Simulation summary

Crystal	Symmetry	Method	Compression modulus [GPa]
Pb2Bi2Te4S	P-3m1	r2SCAN+rVV10	35